DFT results

Within PBEsol at r2SCAN's lattice, Al substituting for Si in 4H-CSi (4H polytype, charge state -1, C_3v symmetry) is found to have an interatomic distance d_Al–C from the defect Al, averaged over 4 adjacent C atoms of 1.975 Å.